Computed values

Al1 Ni1 Ru1 (#156) was studied in r²SCAN, where its density of states within about 0.2 eV of the Fermi level equals 0.892 states/eV per atom, its spin polarisation near the Fermi level equals -31.47 % and its largest spin moment on one atom equals 0.705 μB. B2 Ta3 (#127) ((110)-plane biaxial strain: -1.5%) was studied in SG4, where its density of states within about 0.2 eV of the Fermi level equals 0.266 states/eV per atom, its energy relative to the unstrained cell equals 10.02 meV/atom and its mean in-plane stress, positive in tension equals -8.816 GPa.